Computed values

formula	space group	method	result
PtGeO4	P2/m	r2SCAN+SOC	spin splitting of the valence band 0.00 meV; valence-band spin-splitting strength α_v 0.00 eV Å; conduction-band spin splitting 0.00 meV; spin-splitting coefficient α for conduction electrons 0.00 eV Å
K2NaMnCl6	I4/m	r2SCAN+U+rVV10 shifted to the HSE06 gap	calculated energy difference ΔE (absorption onset minus band gap) 0.18 eV; optical absorption edge at 10 μm⁻¹ (direct transitions only) 2.03 eV; ideal solar conversion efficiency of a 0.5 micron thick PV cell without phonon-assisted absorption 15.3 %
La₅Pd₂In₁₉	P4/mmm, no. 123	r2SCAN	atomic volume 25.8 Å³/atom
Mg2TiRh2	Cmmm	r2SCAN	titanium 3d density of states at the Fermi energy per eV per titanium atom 0.42; rhodium 4d density of states at the Fermi energy per eV per rhodium atom 0.26
Ta8Fe	I4/mmm	r2SCAN	average partial charge on tantalum by Bader partitioning 0.09 e; average partial charge on iron by Bader partitioning -0.75 e
Cs₃LaSm₂Te₆	C2/m, no. 12	r2SCAN+rVV10	formation enthalpy -1.71 eV atom⁻¹
RbNaHfS₃	C2/c, no. 15	r2SCAN+rVV10	zz component of the Rb electric-field-gradient tensor in its principal axis system 3.12 ×10²¹ V/m²; EFG asymmetry parameter η at the Rb site 0.68; absolute value of the nuclear quadrupole coupling constant of rubidium 10.1 MHz; highest-frequency Rb NQR line 5.41 MHz; zz component of the Na electric-field-gradient tensor in its principal axis system -0.32 ×10²¹ V/m²; EFG asymmetry parameter η at the Na site 0.65
BaCo₂(PO₄)₂·H₂O	C2, no. 5	r2SCAN+U	zz component of the Ba electric-field-gradient tensor in its principal axis system 5.02 ×10²¹ V/m²; EFG asymmetry parameter η at the Ba site 0.79; absolute value of the nuclear quadrupole coupling constant of barium 28.7 MHz; highest-frequency Ba NQR line 15.7 MHz; zz component of the Co electric-field-gradient tensor in its principal axis system -8.06 ×10²¹ V/m²; EFG asymmetry parameter η at the Co site 0.26